RaBa<sub>3</sub>Te<sub>4</sub> [No. 221] by HSE06 => shear modulus (Hill average) 17.18 GPa, Young's modulus (Hill average) 43.22 GPa, energy of mixing from RaTe and BaTe in the Fm-3m structure 5.075 meV/atom, Poisson's ratio (Hill average) 0.258, longitudinal speed of sound in a polycrystal 3.141 km/s, transverse speed of sound in a polycrystal 1.795 km/s
YLiS<sub>2</sub> [No. 141], (1 0 1) slab, 9.7 Å thick film by HISS => ionization energy 6.88 eV
AuV<sub>6</sub>, film with its surfaces parallel to the (10-10) planes, approximately 10 Å thick, {541} in cubic notation by PBEsol => work function 4.35 eV
PuPt5 [F-43m], Au substituting for Pt (6-fold site), 1 in 20 by r²SCAN (remark: not the ground state; doubtful) => net spin moment of the cell 16.76 μB
MgCa<sub>4</sub>Sr, film with its surfaces parallel to the (110) planes, ~8 Å thick, indexed on the ordered crystal's axes by rMS-RPBEl => work function 2.66 eV
TmPd2In [Fm-3m] by LDA+U => density of states within about 0.4 eV of the Fermi level 1.485 states/eV per atom, spin polarisation near the Fermi level -66.68 %, largest spin moment on one atom 1.526 μB
NiNbTa [No. 69], neutral vacant Ni site, 36-atom supercell by r²SCAN => density of states within about 0.4 eV of the Fermi level 0.935 states/eV per atom
AuCu3AgDy [Cm] by r²SCAN => density of states within about 0.4 eV of the Fermi level 0.934 states/eV per atom, spin polarisation near the Fermi level -51.78 %, largest spin moment on one atom 4.718 μB, energy of mixing from DyAgCu4 and DyAgAu4 in the F-43m structure -34.76 meV/atom